{"formula": "wurtzite aluminum nitride", "case": "Cr incorporated on the Al sublattice (Cr(Al)), charge -1, spin 2, about C3v symmetry, nucleus: Cr with 4 N at 2.03 to 2.07 Å, part of the defect and with the most spin", "xc": "HSE06", "remark": "transition-metal guests' couplings missed their lab check; the orbital term is left out, and may be large", "isotropic ⁵³Cr hyperfine coupling a [MHz]": 21.9, "axial ⁵³Cr hyperfine coupling b (A∥ = a + 2b) [MHz]": 6.56}
{"formula": "alpha-germanium", "case": "substitutional Cr dopant (Cr(Ge)), at the measured lattice, charge -1, spin 3/2, about C3v symmetry, nucleus: Cr with 4 Ge at 2.45 to 2.46 Å, part of the defect and with the most spin", "xc": "DD-PBE0 on HSE06 geometries", "remark": "transition-metal guests' couplings missed their lab check; may be spin-contaminated; sensitive to the k-mesh; the orbital term is left out, and may be large", "isotropic ⁵³Cr hyperfine coupling a [MHz]": 8.88, "axial ⁵³Cr hyperfine coupling b (A∥ = a + 2b) [MHz]": -3.04}
{"formula": "diamond cubic Si", "sg": "Fd-3m", "case": "Au on Si's site next to interstitial Cr, charge +1, spin 1, about C3v symmetry, nucleus: Cr with 9 Si at 2.49 to 2.77 Å and 1 Au at 2.59 Å, part of the defect and with the most spin", "xc": "DD-PBE0 on HSE06 geometries", "remark": "transition-metal guests' couplings missed their lab check; may be spin-contaminated; the orbital term is left out, and may be large", "isotropic ⁵³Cr hyperfine coupling a [MHz]": 36.2, "axial ⁵³Cr hyperfine coupling b (A∥ = a + 2b) [MHz]": 3.54}